Computed values

Calculations on a 2-atom Pd cluster on bare NiAl(110) (lowest flat-lying form) with r²SCAN+rVV10 yield a shortest Pd-Pd bond length in the cluster of 2.82 Å, a shortest distance to a surface Al atom of 2.39 Å, a Q_Bader of the cluster of -1.84 e, a μ_spin(cluster), Hirshfeld of 0.0 μ_B and an adhesion energy relative to the free cluster frozen in its supported geometry (positive = bound) of 7.35 eV.